MoNi3 [Pmmn] (+2.25% shear strain between [010] and [001]) was studied in LDA, where its DOS near EF (about ±0.2 eV) equals 0.778 states/eV per atom.
Be2AsI [P3m1, no. 156] was studied in LDA, where its C13 equals 7.12 GPa, its C33 equals 40.96 GPa, its C44 equals 10.01 GPa and its Poisson's ratio (Voigt–Reuss–Hill average) equals 0.250.
Within rev-vdW-DF2, YScInN3 [I4mm] (+2% biaxial strain in the (100) plane) is found to have a hole effective mass (harmonic mean over directions) of 0.368 mₑ.
Within PBE+rVV10L, ordered W0.5Mo0.5S2 [P-6m2, no. 187] is found to have a formation energy of -0.93 eV per atom.
ordered K0.5Na0.5LiSe [P4mm, no. 99] was studied in PBE+D3(BJ) (remark: without LO-TO splitting), where its top zone-centre optical mode equals 396 cm⁻¹.
Within PET-OMat-S (machine-learned potential), SnZnBr6 [R-3, no. 148] is found to have a lowest optical-branch frequency at the BZ center (negative for an imaginary mode) of 19.49 cm⁻¹.
Within vdW-DF-cx, SnSTe [P3m1, no. 156] (external pressure of 2 GPa) is found to have an average volume per atom of 25.0 Å³/atom.
rutile manganese(II) fluoride [P42/mnm, no. 136] ((001) plane strained biaxially by +1.2%) was studied in SCAN (remark: not the ground state), where its maximum local spin moment equals 4.537 Bohr magnetons. Measurements on unstrained MnF2 (rutile, P42/mnm) find an ordered moment of 4.98 μB (for Mn, extrapolated to 0 K).